| formula | system | method | remark | ¹¹⁵In nuclear quadrupole coupling constant (C_Q) [MHz] | η (EFG) |
|---|---|---|---|---|---|
| amorphous In-Zn oxide (In:Zn = 1:3) | In atom (bonded to 6 O; 3.92 Å from the defect) at an O vacancy (charge +2; the missing O was bonded to 1 In and 3 Zn; nearest metals Zn at 2.0 Å, Zn at 2.3 Å, In at 2.6 Å, Zn at 2.7 Å and Zn at 3.3 Å) | r2SCAN | such values missed their lab check, which had only other elements; a learned potential made the glass | -124 | 0.86 |